crystal; symmetry; case; method; result
Cd₃Hg₃SeTe₅; #25; neutral selenium-on-mercury antisite defect (Se_Hg) (site 2 of 3), 24 atoms per supercell, pure elements as reference; SevenNet-l3i5 (machine-learned potential); formation enthalpy 1.0 eV
Zr5AlSn3; P63/mcm; Pb substituting for Al, 1 in 4; HSE06; substitution energy E_sub 0.8 eV
Ca₂PtZn₃Ga₄; #115; -; r2SCAN; density of states within about 0.4 eV of the Fermi energy 0.413 states/eV per atom
Cs2Al2P2S; C2/m; -; HISS; "calculated widest gap in the density of states around EF 2.904 eV; calculated ε(lowest unoccupied) − ε(highest occupied) 2.904 eV"
AuAg₂SiSe₄; #121; -; r2SCAN; density of states within about 0.4 eV of the Fermi energy 0.470 states/eV per atom
KMnCl3; P-1; neutral Mn vacancy, 30-atom cell; LDA; "net spin magnetisation per cell 3 μB; largest atomic spin magnetic moment 4.498 μB"
Ti3Al3Si2C4; P-3m1; -; revTPSS; density of states within about 0.4 eV of the Fermi energy 0.273 states/eV per atom
Fe₃Mo₃Co; #107; -; PBEsol; mean atomic volume 13 Å³/atom